{"compound": "monoclinic (P21/c) Hf0.5Zr0.5O2 with La on 6.25% of the cation sites and W on 3.12% of the cation sites", "system": "stress-free, one quasi-random Zr15Hf14La2WO64 cell", "method": "DFT (PBEsol)", "remark": "not checked against measurements", "E − E_Pca2_1 [meV per formula unit]": -35.0}
{"compound": "ZrHfO4", "space_group": "#65", "system": "Ti(i)", "method": "hybrid DFT (HSE06)", "remark": "a lower state may be missing; less sure for a partly filled d or f shell; a charge may not be stable; the host's gap may be too narrow; this method missed its lab check", "transition level ε(1+/0) measured down from the CBM [eV]": 0.42, "transition level ε(0/1−) measured down from the CBM [eV]": 0.35}